## wurtzite ZnO in P63mc, Rh on Zn's site, charge 0, spin 3/2, about C3v symmetry, nucleus: O with 3 Zn at 1.96 Å and 1 Rh at 2.14 Å, 2.14 Å from the atom with the most spin
r2SCAN on HSE06 geometries results
¹⁷O C_Q: -0.29 MHz
integrated spin magnetization in the atom's Voronoi volume: 0.144 electrons

## first transition state in the aqueous cleavage of the Si-Ge bond of Si(OH)-Ge at a corner of a ten-atom cage cut from silicon and capped with H, as on a (111) face, with Si elsewhere (a cluster model of SiGe) by water, 3 further explicit waters, in pure water, direct path with no adduct; at this point: Si-O forms, Si-Ge breaks and H transfer
B3LYP-D4/C-PCM results
Si(central)–Ge(leaving) bond length: 2.782 Å
imaginary frequency magnitude: 581 1/cm
incipient Si–O bond length: 1.838 Å
∠(forming bond, bond to LG): 176 deg

## otherwise H-covered Si(111), band of the symmetric Si-H stretch of SiH3 bonded to Si (one mode per cell) at the reacting site after the step Si2H6(g) → Si2H5* + H* (at two neighbouring top atoms (bare Si and bare Si)), 1.2 nm² cell
PBEsol results
remark: the product may have lower forms
average length of the stretching bonds: 1.500 Å

## β-Si3N4(0001) with NH2 and NH coverages of 6.0 and 6.0 nm⁻², band of the rock of NH2 bonded to Si (the lower in wavenumber of 2 such; one mode per cell) at the reacting site after the step N-H* + HfI4 → N-HfI3* + HI, supercell cross-section 1.5 nm²
r2SCAN+rVV10 results
remark: not checked against measurements; the product may have lower forms
absolute IR intensity A per cell (E-field perpendicular to the surface): 2.2 km/mol

## gas-phase dissociation SbMe2(OiPr)⁻ → SbMe2 + OiPr⁻
ωB97M-V//ωB97X-D3(BJ) results
remark: not checked against measurements; the ion is at best metastable
E_diss at 0 K: 1.05 eV

## InAl3P4 in P-43m, Ca-on-Al substitution (Ca_Al), alloy with an ordered atomic arrangement
HSE06 results
remark: a further charge may be stable; not checked against measurements
highest stable defect charge state: 0.00 e
lower limit of the stable charge states: -1 e

## gas-phase reaction W(PF3)5 → W(PF3)4 + PF3
ωB97M-V//PBE0-D3(BJ) results
remark: this method missed its lab check
free energy change ΔG for the reaction at 700 K, 1 bar: 62 kJ/mol

## gaseous Ta(SiMe3)Cl4, name: tetrachloro(trimethylsilyl)tantalum
binary-encounter-Bethe (BEB) theory on G0W0 levels//ωB97X-D3(BJ) results
remark: not checked against measurements
peak value of the total electron ionisation cross-section Q_ion: 31.7 Å²
electron energy at which the ionization cross section peaks: 68 eV

## SiHCl2 adsorbate on the NiSi(111) slab with mixed Ni–Si termination and a pre-existing adlayer of 8.6 CO units per nm², cell cross-section 1.16 nm^2
RPBE//rev-vdW-DF2 results
remark: the same calculation in rev-vdW-DF2 missed its lab check on clean surfaces; the layer rearranges into a higher form than its reference, and a lower one may exist
formation energy relative to HCl(g), SiH4(g) and H2(g): -0.28 eV
adsorption energy difference from the bare surface (positive if weaker): 1.61 eV

## Si2H6 adsorbed on fluorinated bixbyite In2O3(111) with 3.4 bridging F per nm², coverage 0.56 per nm², reacted: split into 2 × SiH3 (on O), 1 Si-Si bond opened
rev-vdW-DF2//r2SCAN+rVV10 results
remark: not checked against measurements; electrons probably enter the slab's conduction band, so it's sensitive to the cell and method; other products may be lower
E_ads for reactive adsorption from the gas phase (negative if exothermic): -2.75 eV

## bare C54-phase TiSi2(001), Cl atom (in Cl3W; bonded to W) of reacted WCl6 (split into Cl3W (on Si and Ti) and 3 × Cl (on Ti)), adsorption density 0.64 nm⁻²
r2SCAN on r2SCAN+rVV10 geometries results
remark: the thin slab distorts; the surface is metastable, as it has a lower form; other products may be lower
Bader charge on Cl in the ground state: -0.54 e

## Mo in Im-3m, ordered alloy with Be on 1 of 16 Mo sites, neutral Mo15Be cell of symmetry Pm-3m
PBEsol results
average lattice parameter a referred to the host unit cell: 3.109 Å